rhombohedral C1 Ge1 Si1 Sn1 (R3m, No. 160) was studied in PET-OMAD-S (machine-learned potential), where its heat of formation equals 0.34 eV atom⁻¹.